DFT results

DFT-PBEsol gives the (100) surface of Au<sub>3</sub>Mn in I4/mmm (film thickness 6.0 Å) a work function of 4.93 eV.
DFT-HSE06 predicts that the (001) surface of Pd<sub>4</sub>W in I4/m (film thickness 5.7 Å) has a density of states within about 0.2 eV of the Fermi level of 0.596 states/eV per atom.